Calculated properties

NbCoCuGa [#216] by DFT (r2SCAN) => E_form -0.16 eV per atom
Y3Mg2VS8 [#166] by DFT (r2SCAN) => principal component of the electric field gradient at the yttrium site 2.36 ×10²¹ V/m², η of the EFG at Y 0.43, principal component of the electric field gradient at the magnesium site -0.132 ×10²¹ V/m², η of the EFG at Mg 0.89, magnitude of e²qQ/h at the Mg site 0.637 MHz, highest NQR transition frequency for Mg 0.172 MHz